| Formula | Theory | Remark | Single-path hopping rate in the second most favorable direction at 25 °C [s⁻¹] | Single-path hopping rate in the second most favorable direction at 100 °C [s⁻¹] | Single-path hopping rate in the second most favorable direction at 250 °C [s⁻¹] | Single-path hopping rate in the second most favorable direction at 400 °C [s⁻¹] |
|---|---|---|---|---|---|---|
| a single Cl adatom on bare wurtzite ZnO(10-10) | transition-state theory on HSE06//r²SCAN+rVV10 with r²SCAN+rVV10's prefactor | the same calculation in r2SCAN+rVV10 missed its lab check on barriers; the program warned about an electronic state | 1.8e+07 | 2.7e+08 | 5.9e+09 | 3.3e+10 |